Relaxed structures from a DFT study of N on O's site near the interface of SiO2 on the polar faces of GaN

They can include metastable forms and reference structures, such as a clean host or a free molecule. Learned potentials proposed many of the starting structures, and made any amorphous part.

A periodic cell (Ga79H6N76O72Si33, charge -1), relaxed in HSE06:
266
Lattice="11.4786 0 0 -0.4415 11.4701 0 0.483 -0.349 25.1699" pbc="T T T"
N 2.306 8.86 0.439
N 8.459 7.218 0.508
N 4.593 11.125 0.61
N 9.38 4.196 0.698
N 6.248 4.891 0.744
N 3.224 5.743 0.716
N 0.12 6.492 0.718
N 5.412 8.022 0.692
N 1.89 0.471 0.847
N 1.009 3.479 0.848
N 10.71 9.575 0.824
N 7.719 10.363 0.848
N 10.311 1.201 0.905
N 7.195 1.936 0.899
N 4.109 2.731 0.965
Ga 4.074 9.358 1.227
Ga 8.013 5.445 1.268
Ga 1.881 7.072 1.27
Ga 10.255 7.747 1.259
Ga 7.198 8.557 1.331
Ga 1.029 10.099 1.319
Ga 6.757 0.125 1.393
Ga 3.718 0.894 1.361
Ga 8.975 2.444 1.438
Ga 2.763 4.005 1.438
Ga 11.122 4.75 1.365
Ga 4.997 6.212 1.376
Ga 0.563 1.714 1.499
Ga 5.877 3.196 1.527
Ga 9.454 10.9 1.493
N 1.896 7.053 3.246
N 10.248 7.781 3.24
N 4.089 9.324 3.219
N 6.748 0.127 3.343
N 3.677 0.897 3.331
N 11.144 4.731 3.314
N 8.055 5.504 3.25
N 4.983 6.263 3.311
N 7.187 8.542 3.276
N 1.02 10.076 3.274
N 0.581 1.685 3.412
N 8.948 2.447 3.383
N 5.864 3.2 3.434
N 2.764 3.986 3.365
N 9.415 10.852 3.41
Ga 0.117 6.528 3.908
Ga 8.503 7.268 3.94
Ga 5.411 8.056 3.929
Ga 2.345 8.822 3.933
Ga 10.74 9.546 3.946
Ga 1.909 0.383 3.966
Ga 10.285 1.177 4.022
Ga 7.186 1.908 4.01
Ga 4.08 2.687 4.007
Ga 0.997 3.482 3.997
Ga 9.372 4.249 3.963
Ga 6.313 5.004 3.984
Ga 3.213 5.777 3.954
Ga 7.633 10.321 3.972
Ga 4.541 11.085 3.966
N 1.893 0.381 5.907
N 7.168 1.917 5.935
N 4.073 2.696 5.948
N 0.994 3.465 5.918
N 9.368 4.25 5.904
N 6.301 5.004 5.923
N 3.225 5.764 5.893
N 0.124 6.521 5.871
N 8.5 7.278 5.894
N 5.422 8.051 5.892
N 2.348 8.828 5.885
N 10.745 9.555 5.887
N 7.631 10.323 5.916
N 4.543 11.089 5.92
N 10.282 1.165 5.956
Ga 8.934 2.456 6.53
Ga 11.145 4.729 6.537
Ga 1.902 7.039 6.508
Ga 10.268 7.79 6.538
Ga 9.412 10.818 6.54
Ga 6.755 0.129 6.571
Ga 3.647 0.893 6.558
Ga 0.593 1.673 6.562
Ga 5.855 3.217 6.559
Ga 2.743 3.994 6.564
Ga 8.051 5.51 6.596
Ga 4.981 6.272 6.577
Ga 7.185 8.549 6.575
Ga 4.108 9.311 6.577
Ga 1.011 10.082 6.574
N 8.912 2.457 8.441
N 1.923 7.042 8.428
N 6.767 0.134 8.516
N 3.642 0.897 8.497
N 0.608 1.662 8.497
N 5.841 3.226 8.498
N 2.709 4.004 8.496
N 11.139 4.703 8.471
N 4.985 6.269 8.533
N 10.259 7.788 8.48
N 7.194 8.555 8.531
N 4.122 9.31 8.541
N 1.011 10.088 8.531
N 9.433 10.802 8.47
N 8.028 5.505 8.55
Ga 10.266 1.17 9.001
Ga 0.154 6.509 9.001
Ga 7.168 1.944 9.133
Ga 4.045 2.724 9.06
Ga 9.369 4.211 9.133
Ga 2.321 8.797 9.146
Ga 4.548 11.129 9.12
Ga 1.896 0.393 9.233
Ga 0.965 3.435 9.213
Ga 6.261 4.98 9.244
Ga 3.207 5.766 9.179
Ga 8.507 7.28 9.197
Ga 5.458 8.025 9.211
Ga 10.743 9.541 9.207
Ga 7.686 10.343 9.178
N 10.217 1.196 10.84
N 3.988 2.756 10.941
N 0.219 6.504 10.862
N 7.123 1.954 11.072
N 9.348 4.203 11.064
N 3.222 5.761 11.097
N 2.353 8.806 11.084
N 7.754 10.368 11.11
N 4.542 11.145 11.096
N 1.937 0.4 11.237
N 0.89 3.405 11.215
N 8.501 7.264 11.17
N 5.477 8.053 11.225
N 10.785 9.463 11.205
N 6.213 4.952 11.251
Ga 4.108 9.34 11.464
Ga 11.104 4.823 11.602
Ga 10.347 7.596 11.64
Ga 6.812 0.154 11.691
Ga 3.729 1.032 11.686
Ga 8.939 2.39 11.666
Ga 5.718 3.108 11.721
Ga 9.573 10.937 11.739
Ga 0.387 1.514 11.828
Ga 2.697 3.986 11.781
Ga 8.02 5.443 11.768
Ga 1.887 7.007 11.772
Ga 7.276 8.634 11.88
Ga 1.047 10.071 11.937
Ga 4.907 6.265 11.951
O 10.628 6.034 13.052
N 11.074 0.304 13.161
O 4.888 2.07 13.206
H 2.739 3.939 13.312
H 1.688 6.92 13.288
O 6.64 -0.157 13.432
O 8.953 2.007 13.435
O 8.183 5.318 13.562
O 1.547 9.713 13.638
O 7.407 8.962 13.672
O 4.788 6.376 13.782
Si 9.886 0.922 14.216
Si 9.605 5.585 14.241
Si 7.096 10.388 14.389
Si 4.956 2.425 14.806
O 8.498 11.151 14.754
O 6.053 3.636 14.907
O 10.138 4.279 15
O 3.173 8.058 14.971
Si 2.402 9.475 14.953
O 3.557 10.622 14.992
Si 3.937 6.65 15.124
O 3.505 2.904 15.337
O 2.82 5.47 15.322
O 9.611 6.837 15.274
O 10.542 1.697 15.498
O 5.419 1.198 15.739
O 0.971 3.502 15.698
O 6.125 10.255 15.703
Si 10.879 3.204 15.944
Si 2.484 4.01 15.926
Si 4.76 11.077 15.976
O 7.376 5.821 16.057
Si 6.785 4.294 16.19
O 1.519 9.561 16.295
Si 8.52 6.932 16.444
O 4.801 6.74 16.539
O 7.91 3.279 16.731
O 8.179 8.504 16.685
O 10.49 9.856 16.867
O 5.646 4.417 17.342
O 10.358 3.361 17.496
O 2.629 4.109 17.513
Si 0.488 9.582 17.501
Si 9.012 9.641 17.496
O 4.279 10.801 17.499
O 8.105 10.962 17.706
Si 5.282 5.912 17.864
O 9.12 6.455 17.871
Si 8.834 3.196 18.063
O 0.53 8.161 18.304
O 0.905 10.783 18.526
O 6.607 6.418 18.703
O 8.588 1.814 18.849
Si 2.754 4.856 18.914
O 4.07 5.806 18.923
Si 4.898 -0.187 19.026
Si 8.021 0.314 19.011
O 9.376 9.193 19.019
O 8.365 4.353 19.11
Si 8.142 5.959 19.064
O 6.433 0.274 19.187
O 1.468 5.793 19.21
O 4.001 1.143 19.281
Si 0.997 7.292 19.59
O 2.909 3.643 19.952
O 4.038 10.038 20.008
Si 1.202 -0.15 20.05
O 2.274 8.038 20.239
O 1.655 1.388 20.274
Si 3.134 2.087 20.278
Si 9.442 10.1 20.362
O 8.166 11.08 20.356
O 8.609 6.619 20.455
O 10.708 11.092 20.487
O 11.24 7.129 20.649
Si 2.878 9.366 20.934
O 1.691 10.455 21.041
Si 9.777 7.361 21.292
O 9.495 8.946 21.477
O 3.963 2.183 21.659
O 5.353 0.042 22.352
O 3.249 8.924 22.46
Si 4.832 1.48 22.804
O 9.657 6.76 22.819
O 5.732 8.964 23.42
O 4.934 4.498 23.498
O 11.062 4.607 23.544
O 1.139 7.649 23.517
O 9.799 2.243 23.611
O 6.037 2.253 23.567
O 8.368 4.415 23.634
O 2.34 5.05 23.562
O 1.123 1.179 23.737
O 6.979 6.573 23.659
O 7.789 -0.244 23.817
O 4.279 6.923 23.811
O 8.321 8.643 23.83
Si 2.307 8.7 23.782
Ga 5.604 10.703 23.794
O 9.908 10.658 23.836
O 3.697 1.047 23.947
Ga 0.776 5.901 23.932
Si 8.532 7.06 23.94
O 1.669 10.203 23.872
Si 9.798 3.778 24.047
Ga 6.608 4.012 23.966
Ga 10.857 0.897 24.105
Si 3.786 5.393 24.093
Si 5.741 7.564 24.096
Si 2.32 0.28 24.262
Si 8.445 10.173 24.253
H 7.648 1.55 25.045
H 1.503 3.075 24.997
H 11.139 9.346 24.98
H 4.67 2.397 25.121

A periodic cell (Ga158H12N151O145Si66, charge +1), relaxed in HSE06:
532
Lattice="11.0371 11.4701 0 -11.9201 11.4701 0 0.483 -0.349 25.1699" pbc="T T T"
N -9.17 8.858 0.448
N -3.019 7.218 0.52
N 2.302 8.863 0.453
N -3.461 18.681 0.516
N -6.881 11.128 0.627
N 4.59 11.126 0.619
N -2.097 4.195 0.706
N 3.223 5.745 0.726
N 0.118 6.494 0.73
N -6.066 8.022 0.705
N 5.41 8.021 0.699
N -2.538 15.662 0.725
N 2.782 17.21 0.729
N -0.321 17.957 0.735
N -0.769 9.578 0.85
N -5.672 16.359 0.763
N 5.806 16.36 0.753
N -1.21 21.042 0.83
N -1.167 1.199 0.91
N 1.011 3.479 0.855
N -3.757 10.365 0.874
N 7.718 10.361 0.856
N -10.028 11.94 0.853
N 1.446 11.942 0.868
N -1.609 12.67 0.935
N -4.72 13.406 0.926
N 6.753 13.405 0.906
N 0.564 14.946 0.875
N -7.807 14.201 0.978
N 3.665 14.199 0.982
Ga -7.405 9.36 1.226
Ga 4.073 9.359 1.225
Ga -3.466 5.443 1.265
Ga 1.881 7.074 1.271
Ga -1.224 7.748 1.264
Ga -4.28 8.558 1.337
Ga 7.199 8.555 1.327
Ga -10.449 10.098 1.315
Ga 1.029 10.101 1.334
Ga -3.907 16.912 1.276
Ga 1.441 18.543 1.271
Ga -1.666 19.215 1.258
Ga -2.503 2.442 1.435
Ga 2.764 4.005 1.438
Ga -0.356 4.75 1.364
Ga 4.997 6.212 1.377
Ga -5.161 11.595 1.41
Ga 6.315 11.593 1.39
Ga -8.202 12.364 1.36
Ga 3.274 12.362 1.368
Ga 2.319 15.474 1.449
Ga -0.799 16.219 1.384
Ga 4.556 17.681 1.377
Ga 0.563 1.713 1.496
Ga -2.024 10.901 1.518
Ga 9.455 10.899 1.491
Ga 0.12 13.182 1.522
Ga -2.942 13.914 1.463
Ga -6.04 14.665 1.542
Ga 5.436 14.665 1.528
N -7.389 9.327 3.228
N 4.088 9.325 3.227
N -1.672 19.253 3.248
N -0.334 4.732 3.322
N -3.422 5.505 3.257
N -6.496 6.264 3.318
N 4.984 6.264 3.318
N 1.896 7.057 3.256
N -1.229 7.787 3.257
N -4.29 8.546 3.293
N 7.188 8.541 3.281
N -10.459 10.078 3.279
N 1.017 10.081 3.302
N 6.306 11.598 3.35
N -8.244 12.369 3.34
N -0.778 16.198 3.346
N -3.86 16.969 3.272
N 1.454 18.524 3.256
N 0.58 1.686 3.417
N 2.765 3.986 3.372
N -2.062 10.856 3.445
N 9.415 10.853 3.415
N -5.166 11.601 3.374
N 3.229 12.367 3.35
N 0.135 13.154 3.446
N -2.967 13.913 3.418
N 8.507 13.916 3.389
N 5.423 14.669 3.442
N 2.317 15.454 3.385
N -6.05 14.666 3.457
Ga 3.213 5.779 3.946
Ga 0.119 6.529 3.902
Ga -2.974 7.266 3.936
Ga -6.069 8.057 3.921
Ga 5.411 8.057 3.921
Ga -9.134 8.825 3.927
Ga 2.347 8.823 3.934
Ga 2.771 17.249 3.948
Ga -0.324 18.002 3.905
Ga -3.416 18.738 3.936
Ga -1.18 21.019 3.94
Ga -1.193 1.178 4.016
Ga 0.998 3.481 3.991
Ga -2.107 4.247 3.957
Ga -5.165 5.005 3.976
Ga -0.74 9.548 3.963
Ga -3.842 10.322 3.988
Ga 7.634 10.322 3.964
Ga -6.939 11.087 3.963
Ga 4.542 11.085 3.961
Ga -10.013 11.854 3.959
Ga 1.464 11.856 3.986
Ga -4.725 13.381 4.035
Ga 6.747 13.378 4.005
Ga -7.84 14.158 4.003
Ga 3.64 14.158 4.004
Ga 0.554 14.948 4.018
Ga -2.55 15.714 3.987
Ga -5.608 16.477 3.983
Ga -1.634 12.647 4.053
N 0.996 3.464 5.923
N -2.11 4.247 5.909
N 3.226 5.768 5.894
N 0.126 6.524 5.878
N -2.975 7.277 5.901
N -6.057 8.053 5.895
N 5.422 8.054 5.895
N -9.131 8.832 5.89
N 2.348 8.832 5.899
N -0.737 9.561 5.926
N 7.633 10.326 5.92
N -6.935 11.094 5.929
N 4.542 11.092 5.926
N -10.028 11.854 5.913
N 6.73 13.389 5.942
N -5.619 16.479 5.931
N 5.86 16.476 5.925
N 2.783 17.237 5.895
N -0.318 17.995 5.88
N -3.417 18.748 5.901
N -1.175 21.031 5.894
N -3.836 10.326 5.954
N 1.443 11.86 5.951
N -1.634 12.632 6.013
N 9.842 12.637 5.964
N -4.732 13.394 5.982
N -7.844 14.169 5.954
N 3.634 14.168 5.955
N 0.549 14.925 5.959
N -2.554 15.703 5.95
Ga 2.747 3.999 6.548
Ga -0.334 4.73 6.519
Ga 1.904 7.04 6.5
Ga -1.211 7.784 6.531
Ga 9.412 10.823 6.533
Ga -8.276 12.369 6.546
Ga 8.496 13.924 6.526
Ga 5.417 14.69 6.547
Ga -0.775 16.21 6.535
Ga 1.462 18.514 6.497
Ga -1.653 19.268 6.528
Ga 0.591 1.674 6.554
Ga -3.428 5.507 6.583
Ga 4.979 6.277 6.566
Ga -4.295 8.54 6.561
Ga 7.185 8.552 6.559
Ga -7.372 9.313 6.564
Ga 4.112 9.313 6.569
Ga 1.017 10.079 6.578
Ga -2.061 10.823 6.577
Ga -5.171 11.601 6.567
Ga 6.314 11.602 6.557
Ga 3.213 12.368 6.551
Ga 0.142 13.142 6.609
Ga -2.968 13.913 6.595
Ga -6.067 14.696 6.552
Ga 2.311 15.469 6.551
Ga -3.873 16.985 6.591
Ga 4.54 17.743 6.561
Ga 0.57 21.555 6.563
N 1.924 7.045 8.431
N 1.485 18.518 8.425
N 0.603 1.666 8.512
N 2.713 4.014 8.489
N -0.342 4.706 8.464
N -3.45 5.504 8.549
N 4.983 6.275 8.531
N -1.219 7.782 8.488
N -4.286 8.544 8.528
N 7.192 8.561 8.524
N -7.356 9.313 8.542
N 4.125 9.316 8.547
N 9.431 10.812 8.484
N -5.163 11.607 8.525
N 6.322 11.61 8.514
N -8.285 12.376 8.497
N 3.204 12.374 8.504
N 8.476 13.922 8.454
N -6.078 14.705 8.499
N 5.401 14.7 8.496
N 2.278 15.482 8.493
N -0.784 16.194 8.48
N 4.545 17.741 8.526
N -1.661 19.275 8.482
N 0.571 21.564 8.54
N 1.016 10.086 8.561
N -2.038 10.806 8.567
N 0.14 13.13 8.613
N -2.965 13.89 8.569
N -3.894 16.98 8.555
Ga 0.159 6.502 8.989
Ga 9.824 12.643 8.999
Ga -7.879 14.202 9.049
Ga -0.285 18.006 8.99
Ga -2.11 4.215 9.115
Ga 2.34 8.788 9.137
Ga -3.833 10.323 9.14
Ga -6.95 11.132 9.104
Ga 4.552 11.133 9.113
Ga -1.646 12.598 9.133
Ga -4.779 13.417 9.126
Ga 6.722 13.418 9.116
Ga 3.612 14.201 9.054
Ga -2.548 15.714 9.135
Ga 1.884 20.269 9.13
Ga 0.973 3.453 9.172
Ga 3.211 5.772 9.171
Ga -2.972 7.271 9.188
Ga -6.028 8.022 9.189
Ga 5.461 8.026 9.195
Ga -0.716 9.505 9.2
Ga 7.672 10.344 9.152
Ga -10.02 11.866 9.214
Ga 1.489 11.852 9.224
Ga 0.54 14.961 9.177
Ga -5.664 16.461 9.236
Ga 5.82 16.454 9.227
Ga 2.772 17.25 9.164
Ga -3.413 18.765 9.182
Ga -1.176 21.022 9.193
N 0.227 6.487 10.854
N 9.788 12.658 10.875
N -7.958 14.236 10.932
N 3.546 14.236 10.939
N -0.221 18.021 10.854
N -2.129 4.203 11.055
N 3.219 5.77 11.096
N 2.377 8.803 11.09
N -3.787 10.349 11.084
N 7.739 10.382 11.099
N -6.965 11.158 11.081
N 4.542 11.152 11.095
N -4.852 13.444 11.06
N 6.68 13.431 11.065
N -2.581 15.756 11.068
N 2.789 17.257 11.088
N 1.924 20.279 11.078
N 0.892 3.417 11.197
N -2.977 7.265 11.167
N -6.013 8.054 11.215
N 5.484 8.055 11.214
N -0.664 9.414 11.247
N -1.734 12.783 11.207
N 0.476 14.976 11.198
N 5.768 16.431 11.243
N -3.417 18.781 11.155
N -1.13 20.974 11.235
N -9.998 11.877 11.271
N 1.516 11.875 11.272
N -5.716 16.439 11.251
Ga 4.136 9.344 11.457
Ga -7.365 9.351 11.457
Ga -0.378 4.814 11.591
Ga 8.478 13.882 11.647
Ga -0.826 16.366 11.604
Ga 0.427 1.568 11.691
Ga -1.13 7.523 11.671
Ga -2.032 10.622 11.717
Ga 9.534 10.917 11.661
Ga -5.159 11.646 11.664
Ga 6.364 11.637 11.687
Ga -8.192 12.525 11.717
Ga 3.342 12.525 11.733
Ga 0.149 13.154 11.665
Ga -3.145 14.05 11.696
Ga -6.247 14.612 11.721
Ga 5.283 14.595 11.71
Ga -1.577 19.099 11.653
Ga 2.698 4.003 11.779
Ga -3.466 5.437 11.758
Ga 1.886 6.995 11.773
Ga 2.308 15.505 11.782
Ga -3.929 16.994 11.761
Ga 1.45 18.487 11.77
Ga -4.249 8.581 11.869
Ga 7.263 8.644 11.872
Ga 1.115 10.028 11.915
Ga 0.65 21.512 11.914
Ga 4.899 6.281 11.956
Ga 4.468 17.742 11.952
N -1.298 12.122 12.622
O -0.86 6.028 13.045
O -1.306 17.586 13.039
O 10.515 11.81 13.165
O -7.066 13.534 13.194
O 4.439 13.523 13.194
H 2.713 3.944 13.309
H 1.637 6.969 13.283
H 2.304 15.399 13.308
H 1.238 18.4 13.284
O -5.338 11.275 13.388
O 6.199 11.319 13.425
O 8.503 13.468 13.409
O -3.303 5.319 13.547
O -3.283 13.688 13.468
O -3.746 16.843 13.545
O -4.006 8.986 13.638
O 7.397 8.959 13.662
O -9.984 9.777 13.654
O 1.43 9.823 13.682
O 4.771 6.403 13.777
O 4.357 17.874 13.774
Si -2.304 12.601 14.084
Si -1.886 5.573 14.241
Si 9.382 12.407 14.236
Si -2.327 17.116 14.226
Si -4.415 10.388 14.347
Si 7.069 10.373 14.387
O -2.994 11.223 14.582
O 8.495 11.133 14.722
Si -6.985 13.907 14.799
Si 4.518 13.889 14.803
O 3.12 8.077 14.901
Si -9.093 9.492 14.95
O -5.894 15.125 14.859
O 5.622 15.093 14.874
O -1.758 15.78 14.91
O 2.703 19.537 14.921
O -1.355 4.245 14.959
Si 2.363 9.502 14.952
O -7.914 10.618 14.97
O 3.538 10.63 14.97
Si 3.908 6.678 15.114
Si 3.492 18.143 15.114
O -1.32 13.208 15.202
O 2.802 5.485 15.302
O -1.86 6.819 15.272
O -8.433 14.386 15.328
O 3.07 14.378 15.321
O 2.392 16.946 15.3
O -2.312 18.34 15.275
O -0.897 1.683 15.449
O 0.55 14.967 15.621
O 0.964 3.511 15.678
O 6.101 10.248 15.693
O -5.339 10.278 15.679
O -6.501 12.675 15.712
O 4.976 12.66 15.728
Si -1.02 14.689 15.832
Si -0.598 3.204 15.931
Si 2.474 4.03 15.925
Si 2.054 15.49 15.911
O -4.099 5.817 16.032
Si -6.726 11.086 15.967
Si 4.735 11.073 15.978
O -4.552 17.313 16.023
Si -5.157 15.791 16.144
Si 6.334 15.766 16.17
O 1.516 9.571 16.309
O 1.08 21.046 16.297
Si -2.957 6.923 16.444
Si -3.417 18.427 16.439
O -6.682 6.777 16.521
O 4.768 6.776 16.527
O -3.292 8.499 16.664
O 8.164 8.527 16.673
O 7.45 14.745 16.718
O -4.028 14.76 16.654
O -1.431 21.323 16.85
O -0.989 9.846 16.857
O -6.3 15.909 17.287
O 5.172 15.904 17.292
O -1.577 14.737 17.364
O -1.141 3.339 17.466
O 2.607 4.131 17.506
Si -2.461 9.623 17.501
Si 0.481 9.578 17.52
Si 9.015 9.648 17.495
O -7.203 10.802 17.481
O 4.248 10.799 17.491
O 2.144 15.582 17.496
Si 0.04 21.051 17.506
O -3.373 10.947 17.67
O 8.111 10.974 17.688
Si 5.266 5.927 17.844
Si 4.826 17.396 17.843
O -2.364 6.451 17.869
O -2.803 17.942 17.851
Si -3.098 14.647 17.984
Si -2.664 3.19 18.055
O 0.528 8.154 18.307
O 0.086 19.623 18.291
O -10.591 10.782 18.53
O 0.886 10.785 18.536
O -4.88 6.413 18.678
O 6.608 6.403 18.672
O -3.349 13.273 18.771
O 8.13 13.282 18.839
Si 2.746 4.859 18.921
O 4.064 5.81 18.91
Si 2.296 16.324 18.905
O 3.608 17.28 18.889
O -2.098 9.191 19.021
O 9.38 9.197 19.011
Si -7.03 11.276 19.021
Si 4.444 11.275 19.028
Si -3.906 11.775 18.977
Si 7.571 11.779 19.002
O -3.526 15.812 19.032
Si -3.775 17.418 19.039
O -3.125 4.352 19.096
Si -3.348 5.958 19.063
O 1.461 5.792 19.227
O -5.49 11.731 19.155
O 5.984 11.727 19.159
O 1.01 17.257 19.205
O -7.922 12.606 19.274
O 3.554 12.607 19.285
Si 0.988 7.291 19.605
Si 0.546 18.759 19.587
O 2.914 3.635 19.939
O 2.474 15.109 19.932
O -7.445 10.028 19.994
O 4.032 10.029 20.005
Si -10.725 11.315 20.06
Si 0.754 11.324 20.066
O 1.826 19.502 20.228
O 1.653 1.383 20.276
O 2.262 8.04 20.252
O -3.313 11.091 20.325
O 8.158 11.075 20.343
O 1.206 12.863 20.276
Si -8.788 13.55 20.279
Si 2.688 13.556 20.282
Si -2.043 10.103 20.366
Si 9.434 10.094 20.364
O -3.312 18.054 20.439
O -2.885 6.618 20.451
O -0.775 11.088 20.504
O 10.703 11.079 20.503
O -0.693 18.603 20.642
O -0.257 7.138 20.652
Si -8.603 9.357 20.929
Si 2.874 9.367 20.944
O -9.786 10.449 21.04
O 1.693 10.463 21.049
Si -1.721 7.363 21.296
Si -2.158 18.817 21.286
O -2.017 8.948 21.479
O -2.461 20.399 21.467
O -7.955 13.648 21.657
O 3.511 13.657 21.666
O -6.562 11.514 22.357
O 4.902 11.516 22.354
O -8.232 8.91 22.453
O 3.243 8.929 22.471
O -1.835 6.763 22.821
Si -7.087 12.952 22.808
Si 4.381 12.954 22.812
O -2.276 18.218 22.812
O -5.757 8.969 23.437
O 5.731 8.964 23.427
O 4.933 4.498 23.512
O 1.133 7.653 23.53
O 4.494 15.972 23.504
O 0.698 19.113 23.532
O -1.683 2.241 23.622
O -3.112 4.419 23.648
O -0.42 4.612 23.553
O 2.336 5.048 23.574
O -5.883 13.724 23.578
O -2.135 13.708 23.643
O 5.588 13.722 23.579
O -0.859 16.072 23.567
O 1.897 16.511 23.576
O 1.123 1.174 23.744
O -4.505 6.575 23.669
O 6.972 6.567 23.666
O -3.55 15.894 23.664
O 4.273 6.925 23.821
O 8.321 8.633 23.844
Si 2.3 8.705 23.79
Ga -5.869 10.71 23.8
Ga 5.601 10.704 23.79
O 9.906 10.652 23.842
O -4.126 11.231 23.841
O 7.346 11.222 23.826
O 0.676 12.658 23.764
O 3.832 18.394 23.828
Si 1.87 20.163 23.78
Ga 0.774 5.904 23.936
Si -2.953 7.061 23.949
O -3.165 8.646 23.853
O -9.798 10.198 23.877
O 1.662 10.206 23.89
O -1.566 10.655 23.864
Ga 0.335 17.365 23.943
Si -3.392 18.517 23.942
O -8.22 12.519 23.955
O 3.251 12.519 23.962
Ga -5.313 15.481 23.976
Ga 6.165 15.479 23.967
Ga -0.623 0.893 24.102
Si -1.682 3.778 24.052
Si 3.783 5.394 24.1
Si -5.742 7.566 24.106
Si 5.737 7.564 24.1
Ga -1.066 12.368 24.127
Si -2.124 15.245 24.07
Si 3.344 16.86 24.101
Si -3.031 10.174 24.275
Si 8.443 10.166 24.257
Si -9.597 11.748 24.263
Si 1.874 11.754 24.278
H 1.505 3.077 25.003
H -0.344 9.357 25.006
H 1.053 14.538 25.024
H -0.784 20.813 24.985
H -4.26 13.02 25.072
H 7.205 13.02 25.051
H -7.238 13.868 25.134
H 4.222 13.864 25.137
